First-principles data

r²SCAN+rVV10 gives Ta2RhSe6 (C2/m, no. 12) a L* value of 66, an a* of -2, a b* (CIELAB color) of -5 and a chroma C* of 5.
r2SCAN gives RhAuZn (P63/mmc, no. 194) a L* value of 81, an a* of 2, a b* (CIELAB color) of 5 and a chroma C* of 5.
r2SCAN predicts that Fe3Ir (Immm) has a L* value of 79, an a* of 1, a b* (CIELAB color) of 3 and a chroma C* of 3.
r²SCAN+rVV10 predicts that ordered HfTe1.5Se0.5 (P-3m1, no. 164) has a L* value of 70, an a* of -5, a b* (CIELAB color) of 15 and a chroma C* of 16.
r2SCAN gives MgZn6Ga6 (P6/mmm, no. 191) a L* value of 95, an a* of 0.00, a b* (CIELAB color) of 0.00 and a chroma C* of 0.00.
r²SCAN+rVV10 gives Y8Pt3PTe4 (R-3m, no. 166) a L* value of 59, an a* of -4, a b* (CIELAB color) of -13 and a chroma C* of 13.
r2SCAN gives Ag2ZnGaS4 (I-4, no. 82) a L* value of 41, an a* of 0.00, a b* (CIELAB color) of -9 and a chroma C* of 9.
r2SCAN gives Y3IrB7 (Cmcm, no. 63) a L* value of 69, an a* of 3, a b* (CIELAB color) of 1 and a chroma C* of 4.
r2SCAN predicts that YPtB4 (I4/mmm, no. 139) has a L* value of 73, an a* of -1, a b* (CIELAB color) of 8 and a chroma C* of 8.
r2SCAN predicts that Zr2Rh5GaB2 (P4/mbm, no. 127) has a L* value of 76, an a* of 1, a b* (CIELAB color) of 6 and a chroma C* of 6.
r2SCAN gives Sc2CoIr3Si4 (P-4m2) a L* value of 76, an a* of 0.00, a b* (CIELAB color) of 2 and a chroma C* of 2.
r2SCAN predicts that Fe5Rh4Pd (P4/mmm, no. 123) has a L* value of 80, an a* of -1, a b* (CIELAB color) of 0.00 and a chroma C* of 1.
r2SCAN gives ordered Hf0.5Ti0.5Rh (Fm-3m, no. 225) a L* value of 64, an a* of 6, a b* (CIELAB color) of -5 and a chroma C* of 8.
r2SCAN predicts that Sc4Rh2PtIn (R-3m) has a L* value of 65, an a* of 9, a b* (CIELAB color) of 2 and a chroma C* of 10.
r2SCAN predicts that Ca2Ag7 (Cmcm, no. 63) has a L* value of 92, an a* of -2, a b* (CIELAB color) of 9 and a chroma C* of 9.
r2SCAN predicts that Sc5S2 (C2/c, no. 15) has a L* value of 73, an a* of -1, a b* (CIELAB color) of 6 and a chroma C* of 6.
r2SCAN predicts that Y5Ag4In (P4/mmm, no. 123) has a L* value of 73, an a* of 4, a b* (CIELAB color) of 7 and a chroma C* of 8.
r2SCAN gives HfMo7 (Im-3m, no. 229) a L* value of 83, an a* of 0.00, a b* (CIELAB color) of 2 and a chroma C* of 2.
r2SCAN predicts that CaScGa2Al2 (P-3m1, no. 164) has a L* value of 77, an a* of 5, a b* (CIELAB color) of 0.00 and a chroma C* of 5.
r2SCAN predicts that ZrZn12 (I4/mmm, no. 139) has a L* value of 81, an a* of -1, a b* (CIELAB color) of -5 and a chroma C* of 5.
r2SCAN gives CoIr (C2/m, no. 12) a L* value of 85, an a* of 1, a b* (CIELAB color) of 1 and a chroma C* of 1.
r2SCAN predicts that TiRhAu (Imm2, no. 44) has a L* value of 79, an a* of -2, a b* (CIELAB color) of -3 and a chroma C* of 3.
r2SCAN predicts that Mg2RhHg2 (I4/mmm, no. 139) has a L* value of 86, an a* of 0.00, a b* (CIELAB color) of 4 and a chroma C* of 4.
r2SCAN predicts that ZrIr2 (I41/amd) has a L* value of 79, an a* of 2, a b* (CIELAB color) of -1 and a chroma C* of 2.